First-principles data

crystal, space group, method, density [g/cm³], energy above competing phases [meV/atom], cohesive energy [eV/atom], states at Fermi level [per eV per atom]
W5ReSi12, Cmme, DFT-r2SCAN, 9.97, 23, 6.05, 0.19
rhombohedral BaTi6O12, R-3, DFT-r2SCAN, 4.60, 35, 6.69, 0.30